According to r2SCAN meta-GGA, As2Te2Se (R-3m) has a clamped-ion permittivity ε∞ computed with the r2SCAN functional of 38.90. At the r2SCAN meta-GGA level, ZrMo2O8 (C2/m) shows a clamped-ion permittivity ε∞ computed with the r2SCAN functional of 4.23.